We ran HSE06 on a neutral V_{Ni} center (site 4 of 4) in La₃Ni₈Sn (Cm) (36 atoms per supercell, pure elements as reference) (remark: doubtful: it includes the strain energy of another functional's geometry) and found that its formation enthalpy is 0.96 eV. When a neutral V_{Ga} center in La₅GaAl₂ (I4/mcm) (32 atoms per supercell, pure elements as reference) is calculated with vdW-DF2 (remark: doubtful: it includes the strain energy of another functional's geometry), the formation enthalpy is 1.55 eV. We ran BEEF-vdW on a neutral V_{Te} center (2-fold site) in TaPtTe₅ (P2₁/m) (28 atoms per supercell, pure elements as reference) (remark: doubtful: it includes the strain energy of another functional's geometry) and found that its formation enthalpy is 1.51 eV. When a neutral Zn vacancy (site 2 of 3) in MgCu4Zn3 (P4/mmm) (32-atom cell, from the pure elements) is calculated with r2SCAN, the formation enthalpy is 1.71 eV. When a neutral Fᵢ center in Ba₂ZrTiO₆ (Fm-3m) (30 atoms per supercell, pure elements as reference) is calculated with r2SCAN+D3(BJ)-ATM (remark: doubtful: it includes the strain energy of another functional's geometry), the formation enthalpy is 0.38 eV. When a neutral Te-on-Zn antisite in CdZnSeTe (I212121) (32-atom cell, from the pure elements) is calculated with PBEsol, the formation enthalpy is 2.59 eV. We ran PBEsol on a neutral V_{Co} center (next to 11 Co and 1 Ti) in TiCo₈ (I4/mmm) (27-atom cell, Ti-rich growth conditions) (remark: doubtful) and found that its formation enthalpy is 1.94 eV. We ran r2SCAN on a neutral V_{Zn} center (site 1 of 3) in Cu₆Zn₆In (C2/m) (26 atoms per supercell, pure elements as reference) (remark: doubtful) and found that its formation enthalpy is 0.68 eV. We ran MACE-MPA-0 (machine-learned potential) on a neutral Hf vacancy in Hf2TiNi4Si4 (Immm) (33-atom cell, from the pure elements) and found that its formation enthalpy is 3.52 eV. We ran WC on a neutral Pt vacancy (next to 7 Al and 1 Ni) in Pt3NiCuAl7 (Amm2) (24-atom cell, from the pure elements) (remark: doubtful: it includes the strain energy of another functional's geometry) and found that its formation enthalpy is 3.39 eV. When a neutral Oᵢ center in Ta₁₁Ru (C2/m) (24-atom cell, Ta-rich growth conditions) is calculated with r2SCAN, the formation enthalpy is -3.87 eV. We ran BLYP on a neutral V_{In} center (site 5 of 5) in In₅GaP₅As (Pmm2) (24 atoms per supercell, pure elements as reference) (remark: doubtful: it includes the strain energy of another functional's geometry) and found that its formation enthalpy is 2.42 eV. We ran r2SCAN+D3(BJ) on a neutral V_{O} center (next to 1 Sb) in USb₂O₆ (C2/m) (36 atoms per supercell, pure elements as reference) and found that its formation enthalpy is 3.96 eV. We ran PBEsol on a neutral Zn_{S} center in Zn₄SSe₂Te (I-4) (32 atoms per supercell, pure elements as reference) and found that its formation enthalpy is 4.28 eV. We ran r2SCAN on a neutral V_{C} center in zinc-blende SnC (F-43m) (32-atom cell, C-rich growth conditions) and found that its formation enthalpy is 1.50 eV. We ran PET-OMat-S (machine-learned potential) on a neutral V_{Pt} center (site 2 of 5) in NbMnPt₁₄ (P4/mmm) (32 atoms per supercell, pure elements as reference) and found that its formation enthalpy is 0.71 eV. We ran PET-MAD-S 1.6 (machine-learned potential) on a neutral P vacancy (site 1 of 2) in In3N2P (R3) (24-atom cell, from the pure elements) and found that its formation enthalpy is 1.25 eV. When a neutral Liᵢ center in ordered Ge₀.₁₈₇₅Si₀.₈₁₂₅ (Pmm2) (32-atom cell, Ge-rich growth conditions) is calculated with mBEEF (remark: doubtful: it includes the strain energy of another functional's geometry), the formation enthalpy is 0.39 eV. We ran SOGGA on a neutral Hᵢ center in Sc₄Pt₂AuAg (R-3m) (32 atoms per supercell, pure elements as reference) (remark: doubtful: it includes the strain energy of another functional's geometry) and found that its formation enthalpy is -0.25 eV. When a neutral V_{Te} center (site 3 of 5) in Ge₈SSe₂Te₅ (P1) (48 atoms per supercell, pure elements as reference) is calculated with PET-MAD-S 1.6 (machine-learned potential), the formation enthalpy is 2.29 eV. We ran r2SCAN+D3(BJ) on a neutral Te vacancy (site 3 of 8) in HfZr2PtTe8 (P3m1) (36-atom cell, from the pure elements) and found that its formation enthalpy is 2.98 eV. We ran MACE-MPA-0 (machine-learned potential) on a neutral Liᵢ center in Hf₂ZrSnSe₈ (P2/m) (24 atoms per supercell, pure elements as reference) (remark: doubtful: it includes the strain energy of another functional's geometry) and found that its formation enthalpy is -1.89 eV. When a neutral V_{Ag} center (site 2 of 3) in Ba₂Ag₄Zn₃Ga (P-4m2) (30 atoms per supercell, pure elements as reference) is calculated with r2SCAN, the formation enthalpy is 0.58 eV. We ran MACE-MPA-0 (machine-learned potential) on a neutral V_{Pd} center (site 3 of 7) in Pd₁₄CuBi (Amm2) (32 atoms per supercell, pure elements as reference) and found that its formation enthalpy is 1.08 eV. We ran PBEsol on a neutral Ga vacancy (8-fold site) in Hf3Cu6Ga5 (C2/m) (28-atom cell, from the pure elements) and found that its formation enthalpy is 2.37 eV. When a neutral La vacancy (site 1 of 2) in La5AlSe8 (I-4) (28-atom cell, from the pure elements) is calculated with HSE06 (remark: doubtful: it includes the strain energy of another functional's geometry), the formation enthalpy is 4.18 eV. When a neutral V_{Ti} center (site 1 of 3) in Ti₃CrAl₂C₂ (P3m1) (32 atoms per supercell, pure elements as reference) is calculated with HSE06 (remark: doubtful: it includes the strain energy of another functional's geometry), the formation enthalpy is 3.08 eV. We ran AM05 on a neutral V_{Mg} center in MgLa₂Si₂ (P4/mbm) (30 atoms per supercell, pure elements as reference) (remark: doubtful: it includes the strain energy of another functional's geometry) and found that its formation enthalpy is 2.00 eV. We ran PBEsol on a neutral Cu_{Ag} center (site 1 of 3) in AgCu₂ (Cm) (36-atom cell, Cu-rich growth conditions) and found that its formation enthalpy is 0.31 eV. When a neutral Ge-on-Pd antisite (next to 4 Ge, 4 Ni, 4 Pd and 1 Si) in Pd2Ni2GeSi (P4mm) (24-atom cell, from the pure elements) is calculated with optB86b-vdW (remark: doubtful: it includes the strain energy of another functional's geometry), the formation enthalpy is 2.72 eV. When a neutral Fe_{Nb} center (site 2 of 5) in Nb₁₄WFe (P4/mmm) (32 atoms per supercell, pure elements as reference) is calculated with MACE-MPA-0 (machine-learned potential), the formation enthalpy is -0.07 eV. We ran PET-OMat-S (machine-learned potential) on a neutral Ni vacancy in Ca2NiSn2 (C2/m) (30-atom cell, from the pure elements) and found that its formation enthalpy is 0.88 eV.